Simulation summary

r2SCAN+rVV10 gives RbSm2CuSe4 (Cmcm) a Cu quadrupolar coupling constant C$_{Q}$ (absolute value) of 12.8 MHz and a frequency of the uppermost Cu NQR line of 7.30 MHz.